At the r2SCAN+rVV10 on rev-vdW-DF2 geometries level, an ordered monolayer of the sulfonic acid C12H26O3S (R-SO3H → RSO3* + ½ H2, R = dodecyl) on adsorbate-free Co(0001) surface (coverage 3.17 molecules nm⁻², 1 per surface cell) (remark: this kind of calculation missed its lab check; such changes were mostly too negative) shows a change in work function on coating of -0.18 eV.
According to r2SCAN+rVV10 on rev-vdW-DF2 geometries, an ordered monolayer of the sulfonic acid C12H26O3S (R-SO3H → RSO3* + ½ H2, R = dodecyl) on bare Ru(0001) (4.54 molecules per nm², 2 per cell) (remark: this kind of calculation missed its lab check; such changes were mostly too negative) has a change in work function on coating of -3.03 eV.
At the r2SCAN+rVV10 on rev-vdW-DF2 geometries level, an ordered monolayer of the phosphonic acid C10H6F17O3P (R-PO(OH)2 → RPO3H* + ½ H2, R = 1H,1H,2H,2H-perfluorodecyl) on adsorbate-free Cu(100) surface (coverage 2.25 molecules nm⁻², 1 per surface cell) (remark: this kind of calculation missed its lab check; such changes were mostly too negative) shows a change in work function on coating of -0.59 eV.
According to optB88-vdW on rev-vdW-DF2 geometries, an ordered monolayer of the carboxylic acid C19H38O2 (R-COOH → RCOO* + ½ H2, R = octadecyl) on adsorbate-free Mo(110) surface (coverage 4.09 molecules nm⁻², 2 per surface cell) (remark: this kind of calculation missed its lab check; such changes were mostly too negative; noisy by about 0.05 eV; a carboxylate has bent over, and binds through its carbon too) has a change in work function on coating of -0.83 eV.
According to optB88-vdW on rev-vdW-DF2 geometries, an ordered monolayer of the silanetriol C10H7F17O3Si (O-H* + R-Si(OH)3 → O-Si(OH)2R* + H2O, R = 1H,1H,2H,2H-perfluorodecyl) on β-Si3N4(0001) with 6.0 OH and 6.0 NH per nm² (2 molecules per nm², 1 per cell) (remark: this kind of calculation missed its lab check; such changes were mostly too negative; the silanes aren't cross-linked) has a change in work function on coating (the step in the vacuum level, with no band bending) of -1.11 eV.
At the BEEF-vdW on rev-vdW-DF2 geometries level, an ordered monolayer of the phosphonic acid C10H6F17O3P (R-PO(OH)2 → RPO3H* + H*, R = 1H,1H,2H,2H-perfluorodecyl, H* on a surface anion) on clean monoclinic ZrO₂(1̄11) (coverage 2.25 molecules nm⁻², 1 per surface cell) (remark: this kind of calculation missed its lab check; such changes were mostly too negative; protons moved, so the layer isn't quite the equation's product) shows a change in work function on coating (the step in the vacuum level, with no band bending) of 0.29 eV.
According to BEEF-vdW on rev-vdW-DF2 geometries, an ordered monolayer of the aminosilane C11H19NSi (O-H* + R-SiMe2(NMe2) → O-SiMe2R* + HNMe2, R = benzyl) on OH-terminated α-cristobalite SiO₂(101) (single silanols, 4.9 nm⁻²) (coverage 2.45 molecules nm⁻², 2 per surface cell) (remark: this kind of calculation missed its lab check; such changes were mostly too negative) has a change in work function on coating (the step in the vacuum level, with no band bending) of -0.64 eV.
At the BEEF-vdW on rev-vdW-DF2 geometries level, an ordered monolayer of the amine C4H11N (R-NH2 → RNH2*, R = butyl) on clean anatase TiO₂(101) surface (coverage 2.58 molecules nm⁻², 1 per surface cell) (remark: this kind of calculation missed its lab check; such changes were mostly too negative) shows a change in work function on coating (the step in the vacuum level, with no band bending) of -1.86 eV.
At the rev-vdW-DF2 level, an ordered monolayer of the thiol C18H38S (R-SH → RS* + H*, R = octadecyl, H* on a surface anion) on bare rutile SnO2(110) (4.66 molecules per nm², 2 per cell) (remark: this kind of calculation missed its lab check; sensitive to the slab's thickness; such changes were mostly too negative; the slab's gap closes, so charge may pass between its sides) shows a change in work function on coating (the step in the vacuum level, with no band bending) of -2.40 eV.
According to optB88-vdW on rev-vdW-DF2 geometries, an ordered monolayer of the carboxylic acid C13H10O2 (R-COOH → RCOO* + ½ H2, R = biphenyl-4-yl) on adsorbate-free W(110) surface (coverage 4.04 molecules nm⁻², 2 per surface cell) (remark: this kind of calculation missed its lab check; such changes were mostly too negative; noisy by about 0.05 eV) has a change in work function on coating of -1.85 eV.
According to rev-vdW-DF2, an ordered monolayer of the carboxylic acid C19H38O2 (R-COOH → RCOO* + ½ H2, R = octadecyl) on adsorbate-free Ag(111) surface (coverage 4.63 molecules nm⁻², 1 per surface cell) (remark: this kind of calculation missed its lab check; such changes were mostly too negative) has a change in work function on coating of -0.50 eV.
According to BEEF-vdW on rev-vdW-DF2 geometries, an ordered monolayer of the thiol C12H10S (R-SH → RS* + ½ H2, R = biphenyl-4-yl) on adsorbate-free Pt(111) surface (coverage 4.28 molecules nm⁻², 2 per surface cell) (remark: this kind of calculation missed its lab check; such changes were mostly too negative) has a change in work function on coating of -2.10 eV.
According to BEEF-vdW on rev-vdW-DF2 geometries, an ordered monolayer of the thiol C12H26S (R-SH → RS* + ½ H2, R = dodecyl) on adsorbate-free Au(111) surface (coverage 3.92 molecules nm⁻², 2 per surface cell) (remark: this kind of calculation missed its lab check; without the metal adatoms that real thiolates bind; such changes were mostly too negative; without the herringbone reconstruction) has a change in work function on coating of -1.20 eV.
At the BEEF-vdW on rev-vdW-DF2 geometries level, an ordered monolayer of the phosphonic acid C8H19O3P (R-PO(OH)2 → RPO3H* + H*, R = octyl, H* on a surface anion) on bare wurtzite ZnO(10-10) (coverage 2.98 molecules nm⁻², 1 per surface cell) (remark: this kind of calculation missed its lab check; such changes were mostly too negative) shows a change in work function on coating (the step in the vacuum level, with no band bending) of -0.49 eV.
According to r2SCAN+rVV10 on rev-vdW-DF2 geometries, an ordered monolayer of the thiol C11H24OS (R-SH → RS* + H*, R = 11-hydroxyundecyl, H* on a surface anion) on adsorbate-free Cu₂O(111) (coverage 3.23 molecules nm⁻², 1 per surface cell) (remark: this kind of calculation missed its lab check; such changes were mostly too negative; a non-stoichiometric surface may be more stable; includes a rearrangement of the surface) has a change in work function on coating (the step in the vacuum level, with no band bending) of -1.68 eV.
At the rev-vdW-DF2 level, an ordered monolayer of the alkene C8H8 (Si-H* + R-CH=CH2 → Si-CH2CH2R*, R = phenyl) on Si(111) with a full monolayer of atomic H in atop positions (coverage 3.13 molecules nm⁻², 2 per surface cell) (remark: this kind of calculation missed its lab check; such changes were mostly too negative) shows a change in work function on coating (the step in the vacuum level, with no band bending) of -0.42 eV.
According to BEEF-vdW on rev-vdW-DF2 geometries, an ordered monolayer of the thiol C8H18S (R-SH → RS* + H*, R = octyl, H* on a surface anion) on clean monoclinic HfO₂(001) (coverage 2.53 molecules nm⁻², 2 per surface cell) (remark: this kind of calculation missed its lab check; such changes were mostly too negative; includes a rearrangement of the surface) has a change in work function on coating (the step in the vacuum level, with no band bending) of -0.48 eV.
According to optB88-vdW on rev-vdW-DF2 geometries, an ordered monolayer of the phosphonic acid C6H7O3P (R-PO(OH)2 → RPO3H* + H*, R = phenyl, H* on a surface anion) on bare (0001) surface of α-Al₂O₃ (coverage 3.41 molecules nm⁻², 2 per surface cell) (remark: this kind of calculation missed its lab check; such changes were mostly too negative; protons moved, so the layer isn't quite the equation's product; includes a rearrangement of the surface) has a change in work function on coating (the step in the vacuum level, with no band bending) of -0.70 eV.
According to rev-vdW-DF2, an ordered monolayer of the thiol C4H10S (R-SH → RS* + H*, R = butyl, H* on a surface anion) on clean monoclinic WO₃(001) (coverage 1.84 molecules nm⁻², 1 per surface cell) (remark: this kind of calculation missed its lab check; such changes were mostly too negative; protons moved, so the layer isn't quite the equation's product) has a change in work function on coating (the step in the vacuum level, with no band bending) of -1.34 eV.
At the optB88-vdW on rev-vdW-DF2 geometries level, an ordered monolayer of the phosphonic acid C6H7O3P (R-PO(OH)2 → RPO3* + H2, R = phenyl) on adsorbate-free TiN(100) (coverage 3.2 molecules nm⁻², 2 per surface cell) (remark: this kind of calculation missed its lab check; such changes were mostly too negative; noisy by about 0.05 eV) shows a change in work function on coating of 0.61 eV.